DFT results

Ti2B3 (Cmcm) by r²SCAN => rms displacement along one axis at 0 K (Ti) 0.035 Å, rms displacement along one axis at 0 K (B) 0.052 Å